| compound | space group | system | theory | remark | result |
|---|---|---|---|---|---|
| Zn₂Cu₇ | - | film with its surfaces parallel to the (10-10) planes, about 12 Å thick, with Ni for the outermost Cu | DFT-PBEsol | - | nearest-neighbor distance averaged over all atoms 2.433 Å; distance between the outermost atomic planes 10.24 Å; nearest-neighbor distance between a substituted site and the rest of the film 2.390 Å |
| Ti3MoNi2 | P4/mmm | - | hybrid DFT (HSE06) | - | N(E) within ~0.4 eV of E_F 0.741 states/eV per atom |
| AlInO₃ | - | film with its surfaces parallel to the (100) planes, about 10 Å thick (on the ordered crystal's own axes), with Se for the outermost O | HISS | - | EA 4.14 eV |
| In2Al3PSb4 | Imm2 | neutral Al vacancy (site 2 of 3), 50-atom cell | DFT (r2SCAN) | doubtful: the moment doesn't fit the electron count, so bands are partly filled on this k-mesh | theoretical largest E_g near the Fermi energy 0.555 eV; theoretical energy separation between the highest filled and lowest empty states 0.000 eV |
| hexagonal Co₃SrGe₂ | P6/mmm, hexagonal | Pd replacing Co (Pd(Co)), 1 in 18 | DFT (r2SCAN) | - | lattice constant a 5.487 Å; unit-cell parameter c 3.544 Å; doped-site bond distance d_avg, averaged over the 4 nearest neighbours 2.492 Å; ΔV_atom/V_atom 1.172 % |
| (100)-oriented tetragonal Ti₂Ge surface | P4/nmm, tetragonal | 11.0 Å film | DFT (r2SCAN) | - | nearest-neighbor distance averaged over all atoms 2.618 Å; extent of the slab's atomic coordinates along the surface normal 9.480 Å; shortest nearest-neighbor distance 2.542 Å |
| FeCo4 | P-6m2 | - | EAM (force field) | - | single-crystal elastic constant C44 56.09 GPa; ν_H 0.354 |
| MgZn7S5Se3 | P3m1 | P substituting for S (site 5 of 5), 1 in 15 | r²SCAN+rVV10 | doubtful | total magnetization of the cell 0.238 μ_B; highest spin magnetic moment among all atomic sites 0.060 μ_B |
| RaCa2As2 | P-3m1 | (11-20) surface, 4.9 Å film | HISS | - | theoretical smallest valence-to-conduction band gap at the same k-point 1.821 eV |
| trigonal Hf₃S₂SeTe₃ | P31m, trigonal | freestanding sheet, 2 layers | rVV10 | - | theoretical bandgap 0.00 eV |
| MgZr3Ni8 | Cm | - | BEEF-vdW | - | N(E) within ~0.4 eV of E_F 0.812 states/eV per atom |
| NiAgO₂ | - | film with its surfaces parallel to the (100) planes, about 10 Å thick (on the ordered crystal's own axes), with S for the outermost O | hybrid DFT (HSE06) | - | highest spin magnetic moment among all atomic sites 0.949 μ_B |